DFT results

Formula & Space group & Case & Theory & Remark & Result \\
\hline
unimolecular decomposition of ZrCl3(NSi2H6)(g) to ZrCl2(NSi2H6)(g) and Cl(g) & - & - & r2SCAN-D4//ωB97X-D3(BJ) & not checked against measurements & ΔE_diss(0 K) 5.02 eV \\
Ru(0001) with a quarter monolayer of atomic oxygen adsorbed at hcp hollows in a (2×2) arrangement & - & C atom (in C6H18N3Sn; bonded to 3 H and N; C-N 1.47 Å; one of 5 alike) of reacted Sn(NMe2)4 (split into C6H18N3Sn (on Ru) and C2H6N (on Ru)), surface coverage 0.99 nm⁻² & r2SCAN on r2SCAN+rVV10 geometries & other products may be lower & C Bader charge (ground state) 0.27 e; final-state Bader charge of C, including the core-hole charge -0.81 e; number of electrons gained by the adsorbate on core-hole formation from Bader analysis, which overestimates the charge transfer 0.57; peak-to-peak variation of the initial-state carbon 1s shift among like atoms 0.26 eV \\
neutral B atom interacting with a neutral Ne atom in vacuum & - & pair energy minus the sum of the isolated-atom energies, lowest state found & scalar-relativistic CCSD(T) & not checked against measurements & energy relative to the separated atoms at R = 0.25 Å 793.7 eV; energy relative to the separated atoms at R = 0.3 Å 556.4 eV; energy relative to the separated atoms at R = 0.4 Å 302.2 eV; energy relative to the separated atoms at R = 0.45 Å 221.4 eV; energy relative to the separated atoms at R = 0.5 Å 162.1 eV; energy relative to the separated atoms at R = 0.6 Å 87.82 eV \\
HF-induced Si–C bond scission in Si(OH)2F–CH3 (low-k OSG cluster model) in water & - & 1 M etchant, 3 more waters treated explicitly, associative channel & DLPNO-CCSD(T)/CBS//B3LYP-D4 plus ωB97M-V/SMD solvation & this method missed its lab check; the change with temperature is unreliable & log10 of the Eyring rate constant per bond (s⁻¹) at 80 °C and 1 M etchant -12.2 \\
reaction MoH2Cp2(g) + 2/3 Si3H8(g) → MoSi2(s) + CpH(g) + 5/2 C2H2(g) + 19/6 H2(g) & - & - & ωB97M-V with measured sublimation enthalpies and rev-vdW-DF2's formation energy of the solid & this method missed its lab check & 298 K reaction enthalpy 2.45 eV \\
cyclo[C(CHC)CCCHCH] adsorbed on Rh(211) & - & - & RPBE//rev-vdW-DF2 & the same calculation in rev-vdW-DF2 missed its lab check & formation energy with CH4(g) and H2(g) as reference states 9.90 eV \\
a free-standing (110) film of 4 cation layers cut from non-polar orthorhombic (Pbcn) ZrO2 & - & indexed on a 5.0 × 5.6 × 5.2 Å cell, with 2 H2O taken up on each face per 39 Å² cell & LDA on r2SCAN+rVV10 geometries & not checked against measurements; the Pbcn crystal isn't quite a minimum; it may have no barrier to the lower form; only metastable & energy with respect to the bulk monoclinic (P21/c) phase and isolated H2O at 0 K 147.2 meV per cation \\
acetone adsorbed on Mo(110), with half a layer of O in threefold hollows (2×1) & - & coverage 0.89 per nm², intact & r2SCAN+rVV10 & - & energy cost of deforming the surface to its adsorbed geometry 0.11 eV; deformation energy of the adsorbate 0.14 eV; interaction energy of the deformed adsorbate and surface -1.58 eV; nonlocal correlation contribution to the adsorption energy (dispersion) -0.38 eV \\
gaseous S2F2 & - & name: disulfur difluoride & B2GP-PLYP-D3(BJ)//ωB97X-D3(BJ) & - & VIE 10.92 eV; adiabatic ionization potential 10.24 eV; adiabatic EA 1.40 eV \\
ZnInGaO4 & R3m & Cr on Ga's site & hybrid DFT (HSE06) & a charge may not be stable; this method missed its lab check & highest stable charge q 2 e \\
Hf0.5Zr0.5O2 (Pca2₁) doped with Sn at 6.25% of the cation sublattice & - & (111) film, 0% biaxial strain, one Hf15Zr15Sn2O64 SQS & DFT (PBEsol) & not checked against measurements & a-axis lattice constant 5.250 Å; unit-cell dimension along the b axis 5.031 Å; lattice constant c 5.057 Å \\
ethanol adsorbed on clean Ti(0001) & - & coverage 0.84 per nm², reacted: split into C2H5O (on Ti) and H (on Ti), 1 O-H bond opened & r2SCAN+rVV10 & this method missed its lab check; the slab's magnetism is unchecked; the slab's magnetism is probably much exaggerated; other products may be lower & adsorption energy with surface reaction, referenced to the gas-phase molecule (exothermic negative) -3.82 eV \\
gaseous BiCl3⁺ & - & doublet, cation of: bismuth trichloride & ωB97X-D3(BJ) & - & stockholder (Hirshfeld) charge on Bi 0.87 e; minimum Hirshfeld charge on a single Cl atom -0.05 e; highest Hirshfeld charge on any Cl atom 0.09 e; integrated spin density on the Bi atom (Hirshfeld partitioning) -0.01; lowest Hirshfeld spin population on a single Cl atom -0.01; maximum Hirshfeld atomic spin population for Cl 0.51 \\
AlN (10-10) surface, NH2:Al = 1:1 and H:N = 1:1 in the top layer, NH2 on Al and H on N & - & reaction N-H* + N-AlMe2* → (N)2AlMe* + CH4 (later ligand exchange; following N-H* + AlMe3 → N-AlMe2* + CH4; the grafted Al is bonded to one N and one NH2 of the surface), lateral cell area of 0.93 nm² & transition-state theory on rev-vdW-DF2//r2SCAN+rVV10 & r2SCAN+rVV10 missed its lab check on barriers; a higher saddle may lie on the way; a lower path may exist & lg(k/s⁻¹) at 100 °C -5.6; lg(k/s⁻¹) at 200 °C -1.7; lg(k/s⁻¹) at 300 °C 0.9; lg(k/s⁻¹) at 400 °C 2.7 \\
BaZrO3 crystallized in a perovskite lattice & - & epitaxial (001) film, -3% in-plane biaxial strain, I4/mcm symmetry & HSE06 on r2SCAN+rVV10 geometries & not checked against measurements & calculated Eg 4.89 eV \\
Si & Fd-3m & cleavage through a sheet of P on Si sites in the (111) plane, 1.95 P per nm² or 1 per 4 primitive cells of the plane, neutral cell, cut between atomic planes 2.36 Å apart & PBEsol on rescaled r2SCAN geometries & not checked against measurements; may depend on the slab's thickness; less certain, as the guest may lift the face's reconstruction & change in relaxed ideal work of fracture per P atom (energy at the new surface minus that in the bulk, negative if embrittling) -0.72 eV; relaxed (W_sep − W_sep,pure)/W_sep,pure -8.0 %; relaxed W_sep (total for the two surfaces) 2.61 J/m² \\
Ni(CH3N(CH3)CHCH(CH3)O)/NiSi2(111) (Si-terminated) & - & - & RPBE//rev-vdW-DF2 & the same calculation in rev-vdW-DF2 missed its lab check & E_f [Ni(s)/CH4(g)/H2O(g)/NH3(g)/H2(g) references] 5.24 eV \\
CH3CH2CH3/RhSi(011) (MnP-type, Si-terminated, axes b < a < c) & - & - & rev-vdW-DF2 & - & C–C bond length in the adsorbate 1.52 Å \\
Cl substituting for Ti at the coincidence interface of C54 TiSi2(001) with bcc Ta(110) & - & substituting for Ti 0.3 Å from the interface plane, one solute atom per 1.18 nm², matched at 6:15 surface cells, rotated by 10.7°, Ta strained by 1.6% and 0.2%, with a the shortest axis and c the longest & DFT (r2SCAN) & not checked against measurements; an idealized interface, with no sites tried inside the Ta & E_seg vs. substitutional solute in bulk TiSi2 (E_seg < 0: segregation favored) -2.32 eV \\
m-ZrO2 (space group P21/c) with substitutional Gd at 6.25% and Ti at 3.12% of cation sites plus charge-compensating vacancies at 1.56% of O sites & - & no applied stress, one SQS realization with cell contents Zr29Gd2TiO63 & HSE06 on r2SCAN+rVV10 geometries & not checked against measurements & energy above the polar orthorhombic phase (Pca2_1) -56.5 meV per formula unit \\
a-HfO2 on a-Al2O3 & - & O atom (bonded to 1 Al at 1.75 Å and 2 Hf at 2.01 to 2.56 Å; 3.1 Å from the defect's centre; 1.3 Å into the amorphous Al2O3 from the interface) at an O vacancy (charge 0; 0.5 Å into the amorphous Al2O3 from the interface) in a stack & PBEsol ΔSCF on HSE06 geometries & atoms' shifts narrowly missed their lab check; one small model of the interface; the band offset between the layers probably has the wrong sign & ΔBE(O 1s) vs. the interior mean of defect-free amorphous HfO2 0.08 eV; ΔE_init(O 1s) relative to the mean binding energy inside defect-free a-HfO2 -0.16 eV; final-state term in ΔEB(O 1s), taking the interior mean of the defect-free amorphous HfO2 as zero 0.24 eV \\
wurtzite GaN containing 33.3 at.% scandium relative to total cations & - & (0001) film, -1% biaxial strain, one Ga32Sc16N48 SQS & r2SCAN+rVV10 & - & mass per unit volume 5.173 g/cm^3; effective polar phonon frequency perpendicular to c 550 cm⁻¹; effective frequency of polar phonons polarised along c 487 cm⁻¹ \\
Sr3Hf2O7 (Ruddlesden-Popper) & - & (001) film at 0% biaxial strain, space group Cmc21, the ideal Ruddlesden-Popper cell's axes a ≤ b & DFT (PBEsol) & not checked against measurements & average polar displacement of Hf along a 0.015 Å; average Hf polar off-centering along b 0.015 Å; avg. Hf polar shift ∥ c 0.000 Å; polarization P from ionic displacements and formal charges 5.4 μC/cm² \\
zinc-blende indium phosphide & F-43m & oxygen on the phosphorus site (O_P), q = -1, no scattering by free electrons or holes & HSE06 (partly with r2SCAN force constants) + T-matrix and Boltzmann transport & the same calculation in r2SCAN missed its lab check on dopants that give free carriers; the defect's scattering is probably a little low; from a small supercell, whose images affect the defect strongly & critical defect concentration for a 10% drop in κL at 300 K 3e+18 per cm³; critical defect concentration for a 50% drop in κL at 300 K 5.8e+19 per cm³ \\